DFT results

We ran transition-state theory on optB88-vdW//r2SCAN+rVV10 on RuO4 adsorbed on m-HfO2(-111) with surface hydroxyls present as bridging OH (2.3 nm⁻²) and terminal OH (2.3 nm⁻²) (1.31 nm² periodic slab model) (remark: not checked against measurements) and found that its Arrhenius activation energy of molecular desorption at 250 °C is 1.12 eV, its log10 k_des (k_des in s⁻¹) for desorption of the intact molecule at 150 °C is 4.4, its log10 k_des (k_des in s⁻¹) for desorption of the intact molecule at 250 °C is 7.0, its log10 k_des (k_des in s⁻¹) for desorption of the intact molecule at 350 °C is 8.7 and its log10 k_des (k_des in s⁻¹) for desorption of the intact molecule at 450 °C is 9.9.
When the reaction Mo(C6H6)2 → Mo(C6H6)* + C6H6 on O-covered TiN(111) (1 ML O in the sites the next N layer would occupy), 1/3 of the O carrying H (0.93 nm² periodic slab model) is calculated with r2SCAN+rVV10 (remark: this method missed its lab check on barriers; a lower path may exist; a structure isn't fully relaxed), the barrier height measured from the adsorbed state is 1.78 eV and the apparent barrier (transition state vs. separated reactants) is 0.76 eV.
We ran r2SCAN+rVV10 on the reaction Hf(MeCp)2Me2 → Hf(MeCp)2Me* + Me* (Hf(MeCp)2Me2 = dimethylbis(methylcyclopentadienyl)hafnium) on bare Ru(0001) (1.57 nm² cell) and found that its Hf–C separation at the saddle point for the bond that breaks is 3.39 angstrom and its lower bound on the imaginary frequency of the transition state is 252 cm-1.
We ran r2SCAN+rVV10 on tricarbonyl(trimethylenemethane)ruthenium adsorbed on a full inhibitor layer of (dimethylamino)dimethyl(3,3,3-trifluoropropyl)silane (bound by SiMe2(C2H4CF3)(NMe2) + H* → SiC5H10F3* + C2H7N; 2.1 per nm²) on a-SiO2 with an OH site density of 4.1 sites/nm² (1.45 nm² periodic slab model) (remark: one patch of a glass that a learned potential made; the slab has a lower form) and found that its shortest distance from the molecule's H to an inhibitor's F is 2.37 angstrom, its vertical position of the precursor's Ru atom relative to the topmost non-hydrogen atom of the unperturbed layer, positive above is -0.2 angstrom and its net Bader charge of the adsorbed molecule is 0.00 e.
When H2O adsorbed on a full inhibitor layer of pyrrole (bound by pyrrole → C4H4N* + ½ H2; 4.7 per nm²) on bare W(110) surface (1.48 nm² periodic slab model) is calculated with rev-vdW-DF2//r2SCAN+rVV10 (remark: r2SCAN+rVV10 missed its lab check on layers' densities and losses), the E_ads of the molecule (negative = bound) is -0.43 eV.